First-principles data

Crystal & Space group & Theory & Formation enthalpy [eV/atom] \\
\hline
monoclinic NiRuAs & P2$_{1}$/m & DFT-r2SCAN & -0.18 \\
monoclinic K$_{3}$PaGe$_{2}$Se$_{6}$ & C2/m & r2SCAN+rVV10 & -1.14 \\